DFT results

According to r2SCAN+rVV10, SiHCl<sub>3</sub> on the clean Ta-terminated (0001) surface of θ-TaN (undissociated, 1.12 molecules/nm²) (remark: this method missed its lab check; the surface is metastable, as it has a lower form; at best metastable, as a reacted form is lower in r2SCAN+rVV10) has an electronic adsorption energy ΔE<sub>ads</sub>, exothermic negative of -0.74 eV.
At the transition-state theory on optB88-vdW//r2SCAN+rVV10 level, the reaction HfCp(OMe)3 → Hf(C5H5)(OMe)2* + OMe* (HfCp(OMe)3 = (cyclopentadienyl)trimethoxohafnium) at a full inhibitor layer of butanethiol (bound by BuSH → C4H9S* + ½ H2; 5.7 per nm²), less one molecule per cell, on clean Ru(0001) surface (1.57 nm² periodic slab, gas held at 10 Pa) (remark: not checked against measurements; from a constrained structure, not a true saddle; with estimated vibrations) shows a lg(k/s⁻¹) for the reaction starting from the adsorbed state, 250 °C of -26.1.
At the PBEsol level, the Σ55 (9-52)[11-2] symmetric tilt grain boundary in bcc Mo (remark: not checked against measurements) shows a W<sub>sep</sub> of 4.74 J/m^2.
At the r2SCAN level, an N atom (bonded to 6 Ti at 2.07 to 2.36 Å; 2.2 Å into the electrode from the electrode's outer plane) in a stack of amorphous Ta2O5 between TiN(001) electrodes with 5.2 more O per nm² (remark: one small model of the interface) shows a nitrogen net charge from Bader partitioning of the ground-state density of -1.79 e.
At the PBEsol level, polar orthorhombic (Pca21) ZrO2 ((111) film at -3% biaxial strain, uniform polarization reversal with oxygen crossing the cation planes, through Pbcm) (remark: the same calculation in r2SCAN+rVV10 missed its lab check; real films switch at far lower fields) shows a homogeneous-switching coercive field from the path's steepest slope, forward of 12.4 MV/cm and an E<sub>c</sub> (intrinsic, max. path slope, backward) of 12.4 MV/cm.
According to r2SCAN+rVV10//rev-vdW-DF2, the reaction WF6* + Si* → WF5* + SiF* on Si-terminated tetragonal WSi2(112) (remark: the same calculation in rev-vdW-DF2 missed its lab check; DFT didn't follow the whole path) has an activation barrier from reactants adsorbed at infinite separation of 1.36 eV.
At the rev-vdW-DF2//r2SCAN+rVV10 level, the etch step (*N)2(*NH)Si(NH2) + H2O(g) → (*N)2(*NH)Si(OH) + NH3(g) (H2O replacing NH2) on amorphous Si3N4 with 4.3 NH2 and 4.3 NH per nm² (at the Si that starts bonded to N at 1.71, N at 1.71, N at 1.81 and N at 1.85 Å, whose 1.71 Å bond breaks, 1.16 nm² cell) (remark: not checked against measurements; a better way to the gas may need less; its edge-sharing tetrahedra may be unusually reactive; one patch of a glass that a learned potential made; one site of one small amorphous model; other bonds change too; the surface is metastable, as it has a lower form) shows an E<sub>des</sub> of the gaseous product of 0.55 eV.
According to ωB97M-V//ωB97X-D3(BJ), the reaction WOI<sub>2</sub>⁺(g) → WOI⁺(g) + I(g) (remark: not checked against measurements) has a dissociation energy at 0 K of 3.12 eV.
According to r2SCAN ΔSCF on HSE06 geometries, an O atom (bonded to 2 Hf at 1.91 to 1.99 Å with an angle of 158°; 2.6 Å from the defect's centre; 0.6 Å into the monoclinic HfO2 from the interface) at an O vacancy with added 2 H (charge -2; 1.2 Å into the monoclinic HfO2 from the interface) in a stack of layer of (001)-oriented m-HfO<sub>2</sub> with an amorphous SiO<sub>2</sub> underlayer (remark: atoms' shifts narrowly missed their lab check; one small model of the interface) has a ΔE<sub>B</sub>(O 1s) relative to the same atom in the defect-free system of -0.95 eV.
According to r2SCAN+rVV10, a free-standing (101) film of 5 cation layers cut from tetragonal (P42/nmc) HfO2 (indexed on a 3.6 × 3.6 × 5.2 Å cell, at +3% biaxial strain, bare, held to its symmetry) (remark: this method missed its lab check; keeps its phase only while its symmetry is held) has a cation interlayer relaxation Δd_1,2 vs. bulk (counted from the surface inward, top and bottom averaged) of -1.2 % and a cation interlayer relaxation Δd_2,3 vs. bulk (counted from the surface inward, top and bottom averaged) of -0.1 %.
According to r2SCAN with semicore states, an In atom (bonded to 5 O at 2.07 to 2.18 Å) in a-In–Ga–Zn–O with cation ratio In:Ga:Zn = 5:1:6 (quenched structure 4, no defects) (remark: such values missed their lab check, which had only other elements; a learned potential made the glass) has a C_Q(¹¹⁵In) of 259 MHz.
At the transition-state theory on r2SCAN+rVV10 level, tricarbonyl(2,3-dimethylbutadiene)ruthenium adsorbed on a full inhibitor layer of 3-hexyne (bound by hexyne → C6H9* + ½ H2; 2.8 per nm²) on TiN (100), bare (1.78 nm² supercell) (remark: not checked against measurements; its electronic state is in doubt; with estimated vibrations) shows a log10 of the rate coefficient for molecular desorption in s⁻¹ at 150 °C of 11.7.